First-principles data

r²SCAN+rVV10 predicts that non-crystalline Sn0.39Zn0.25Al0.24Zr0.12O1.63 (remark: a learned potential made the glass) has a density of 5.563 g/cm³, an elastic modulus (E) of 130 GPa, a ⟨CN_cation⟩ of 5.28, a mean bond length ⟨d⟩ of 2.008 Å and a formation energy per atom (E_form) of -2.30 eV per atom.

r²SCAN+rVV10 predicts that non-crystalline As0.33Sb0.32Te0.35 (remark: a learned potential made the glass) has a density of 5.670 g/cm³, an elastic modulus (E) of 24.4 GPa, a CN_avg of 2.78, a mean bond length ⟨d⟩ of 2.745 Å and a formation energy per atom (E_form) of 0.0660 eV per atom.

r²SCAN+rVV10 gives non-crystalline silicon barium magnesium oxynitride (Ba/(Si+Ba+Mg) = 0.11, Mg/(Si+Ba+Mg) = 0.1, N/(N+O) = 0.54) (remark: a learned potential made the glass) a density of 3.244 g/cm³, an elastic modulus (E) of 140 GPa, a ⟨CN_cation⟩ of 4.52, a mean bond length ⟨d⟩ of 1.980 Å and a formation energy per atom (E_form) of -1.96 eV per atom.

r²SCAN+rVV10 gives non-crystalline Al0.58Si0.28Ca0.14O1.57 (remark: a learned potential made the glass) a density of 2.820 g/cm³, an elastic modulus (E) of 99.2 GPa, a ⟨CN_cation⟩ of 4.55, a mean bond length ⟨d⟩ of 1.873 Å and a formation energy per atom (E_form) of -3.16 eV per atom.

r2SCAN predicts that amorphous Co38Fe25Ta19Ni18 (remark: a learned potential made the glass) has a density of 10.87 g/cm³, a CN_avg of 12.5, a mean bond length ⟨d⟩ of 2.610 Å and a formation energy per atom (E_form) of 0.0367 eV per atom.

r²SCAN+rVV10 predicts that non-crystalline Ti0.63Al0.28Ta0.09O1.9 (remark: a learned potential made the glass) has a density of 4.208 g/cm³, an elastic modulus (E) of 122 GPa, a ⟨CN_cation⟩ of 5.36, a mean bond length ⟨d⟩ of 1.914 Å and a formation energy per atom (E_form) of -3.24 eV per atom.

r²SCAN+rVV10 gives non-crystalline Ta0.6Sr0.4O1.9 (remark: a learned potential made the glass) a density of 6.647 g/cm³, an elastic modulus (E) of 68.6 GPa, a ⟨CN_cation⟩ of 6.23, a mean bond length ⟨d⟩ of 2.248 Å and a formation energy per atom (E_form) of -3.20 eV per atom.

r²SCAN+rVV10 gives amorphous In30Sn26Mg24W20 oxide (remark: a learned potential made the glass) a density of 6.213 g/cm³, an elastic modulus (E) of 98.1 GPa, a ⟨CN_cation⟩ of 5.37, a mean bond length ⟨d⟩ of 2.038 Å and a formation energy per atom (E_form) of -2.11 eV per atom.

r²SCAN+rVV10 gives non-crystalline Ge0.39As0.31Se0.3 (remark: a learned potential made the glass) a density of 4.848 g/cm³, an elastic modulus (E) of 36.8 GPa, a CN_avg of 3.09, a mean bond length ⟨d⟩ of 2.464 Å and a formation energy per atom (E_form) of -0.0224 eV per atom.

r²SCAN+rVV10 gives amorphous Zn54In17Ga16Sn13 oxide (remark: a learned potential made the glass) a density of 6.013 g/cm³, an elastic modulus (E) of 112 GPa, a ⟨CN_cation⟩ of 4.73, a mean bond length ⟨d⟩ of 2.020 Å and a formation energy per atom (E_form) of -1.73 eV per atom.

r²SCAN+rVV10 gives amorphous As5S79Te16 (remark: a learned potential made the glass) a density of 2.897 g/cm³, an elastic modulus (E) of 12.4 GPa, a CN_avg of 2.09, a mean bond length ⟨d⟩ of 2.232 Å and a formation energy per atom (E_form) of 0.102 eV per atom.

r²SCAN+rVV10 gives non-crystalline In0.81Si0.19O1.59 (remark: a learned potential made the glass) a density of 6.094 g/cm³, an elastic modulus (E) of 95.3 GPa, a ⟨CN_cation⟩ of 5.32, a mean bond length ⟨d⟩ of 2.084 Å and a formation energy per atom (E_form) of -2.03 eV per atom.

r²SCAN+rVV10 predicts that non-crystalline In0.66Hf0.28Zn0.06O1.61 (remark: a learned potential made the glass) has a density of 7.564 g/cm³, an elastic modulus (E) of 115 GPa, a ⟨CN_cation⟩ of 5.75, a mean bond length ⟨d⟩ of 2.134 Å and a formation energy per atom (E_form) of -2.38 eV per atom.

a learned potential gives non-crystalline Al0.5Ta0.37Si0.13O1.94 a density of 4.728 g/cm³, an atomic number density ρ_0 of 72.65 atoms/nm³ and a ⟨CN_cation⟩ of 4.714.

r²SCAN+rVV10 predicts that amorphous As35Ge30Se35 (remark: a learned potential made the glass) has a density of 4.707 g/cm³, an elastic modulus (E) of 30.0 GPa, a CN_avg of 2.95, a mean bond length ⟨d⟩ of 2.454 Å and a formation energy per atom (E_form) of -0.0371 eV per atom.

r²SCAN+rVV10 predicts that amorphous Hf58Al42 oxynitride with 26% N (remark: a learned potential made the glass) has a density of 7.523 g/cm³, an elastic modulus (E) of 168 GPa, a ⟨CN_cation⟩ of 5.38, a mean bond length ⟨d⟩ of 2.024 Å and a formation energy per atom (E_form) of -2.97 eV per atom.

r²SCAN+rVV10 predicts that non-crystalline Hf0.48Zr0.29Si0.16Al0.07O1.97 (remark: a learned potential made the glass) has a density of 6.717 g/cm³, an elastic modulus (E) of 126 GPa, a ⟨CN_cation⟩ of 5.90, a mean bond length ⟨d⟩ of 2.053 Å and a formation energy per atom (E_form) of -3.53 eV per atom.

r2SCAN predicts that a-Co0.61Ta0.17Si0.09B0.13 (remark: a learned potential made the glass) has a density of 10.40 g/cm³, a CN_avg of 12.0, a mean bond length ⟨d⟩ of 2.519 Å and a formation energy per atom (E_form) of -0.105 eV per atom.

r²SCAN+rVV10 predicts that non-crystalline In0.71Si0.24Sn0.05O1.65 (remark: a learned potential made the glass) has a density of 5.796 g/cm³, an elastic modulus (E) of 93.2 GPa, a ⟨CN_cation⟩ of 5.22, a mean bond length ⟨d⟩ of 2.052 Å and a formation energy per atom (E_form) of -2.08 eV per atom.

r2SCAN predicts that a-Fe0.46Co0.38P0.16 (remark: a learned potential made the glass) has a density of 7.688 g/cm³, a CN_avg of 12.4, a mean bond length ⟨d⟩ of 2.535 Å and a formation energy per atom (E_form) of -0.0870 eV per atom.

r²SCAN+rVV10 predicts that non-crystalline Si0.54Mg0.19Al0.15Zn0.12O1.61 (remark: a learned potential made the glass) has a density of 2.894 g/cm³, an elastic modulus (E) of 84.0 GPa, a ⟨CN_cation⟩ of 4.17, a mean bond length ⟨d⟩ of 1.778 Å and a formation energy per atom (E_form) of -2.87 eV per atom.

r²SCAN+rVV10 gives non-crystalline Ge0.3Sb0.34Te0.36 (remark: a learned potential made the glass) a density of 5.774 g/cm³, an elastic modulus (E) of 31.0 GPa, a CN_avg of 3.05, a mean bond length ⟨d⟩ of 2.764 Å and a formation energy per atom (E_form) of 0.0844 eV per atom.

r2SCAN predicts that a-Fe0.55Ti0.2B0.25 (remark: a learned potential made the glass) has a density of 6.467 g/cm³, a CN_avg of 11.9, a mean bond length ⟨d⟩ of 2.495 Å and a formation energy per atom (E_form) of -0.117 eV per atom.

r²SCAN+rVV10 predicts that non-crystalline Ge0.28Sb0.27Te0.39Se0.06 (remark: a learned potential made the glass) has a density of 5.656 g/cm³, an elastic modulus (E) of 26.9 GPa, a CN_avg of 2.94, a mean bond length ⟨d⟩ of 2.750 Å and a formation energy per atom (E_form) of 0.0433 eV per atom.

r²SCAN+rVV10 gives non-crystalline silicon magnesium yttrium aluminum oxynitride (Mg/(Si+Mg+Y+Al) = 0.17, Y/(Si+Mg+Y+Al) = 0.11, Al/(Si+Mg+Y+Al) = 0.1, N/(N+O) = 0.2) (remark: a learned potential made the glass) a density of 3.052 g/cm³, an elastic modulus (E) of 115 GPa, a ⟨CN_cation⟩ of 4.43, a mean bond length ⟨d⟩ of 1.853 Å and a formation energy per atom (E_form) of -2.68 eV per atom.

r2SCAN predicts that amorphous Co66Hf16Nb11Ta7 (remark: a learned potential made the glass) has a density of 11.03 g/cm³, a CN_avg of 12.4, a mean bond length ⟨d⟩ of 2.687 Å and a formation energy per atom (E_form) of -0.0283 eV per atom.

r²SCAN+rVV10 gives non-crystalline Zn0.76Ga0.24O1.12 (remark: a learned potential made the glass) a density of 5.374 g/cm³, an elastic modulus (E) of 91.5 GPa, a ⟨CN_cation⟩ of 4.18, a mean bond length ⟨d⟩ of 1.955 Å and a formation energy per atom (E_form) of -1.67 eV per atom.

r²SCAN+rVV10 gives non-crystalline B0.53Al0.35Y0.12O1.5 (remark: a learned potential made the glass) a density of 2.887 g/cm³, an elastic modulus (E) of 81.4 GPa, a ⟨CN_cation⟩ of 4.09, a mean bond length ⟨d⟩ of 1.750 Å and a formation energy per atom (E_form) of -2.94 eV per atom.

r²SCAN+rVV10 gives non-crystalline Ge0.41Te0.3Se0.29 (remark: a learned potential made the glass) a density of 5.047 g/cm³, an elastic modulus (E) of 25.4 GPa, a CN_avg of 2.82, a mean bond length ⟨d⟩ of 2.558 Å and a formation energy per atom (E_form) of -0.0522 eV per atom.

r²SCAN+rVV10 gives amorphous Ti33Nb31Al30Ta6 oxide (remark: a learned potential made the glass) a density of 4.302 g/cm³, an elastic modulus (E) of 107 GPa, a ⟨CN_cation⟩ of 5.30, a mean bond length ⟨d⟩ of 1.912 Å and a formation energy per atom (E_form) of -3.09 eV per atom.

r²SCAN+rVV10 predicts that non-crystalline Si0.73K0.27O1.59 (remark: a learned potential made the glass) has a density of 2.312 g/cm³, an elastic modulus (E) of 44.7 GPa, a ⟨CN_cation⟩ of 4.73, a mean bond length ⟨d⟩ of 2.099 Å and a formation energy per atom (E_form) of -2.86 eV per atom.

r²SCAN+rVV10 gives non-crystalline Si0.53Al0.35Y0.12O1.76 (remark: a learned potential made the glass) a density of 2.927 g/cm³, an elastic modulus (E) of 88.9 GPa, a ⟨CN_cation⟩ of 4.41, a mean bond length ⟨d⟩ of 1.809 Å and a formation energy per atom (E_form) of -3.12 eV per atom.